DFT results

Within r2SCAN meta-GGA, migration of the boron interstitial in Si₃Ti₅ (P6₃/mcm, No. 193) (B surrounded by 2 Si and 4 Ti at the rate-determining saddle point for three-dimensional diffusion) is found to have a vibrational energy ħω of B in the fixed host (lower of two modes across the path) of 34 meV and a vibrational energy ħω of B in the fixed host (higher of two modes across the path) of 96 meV.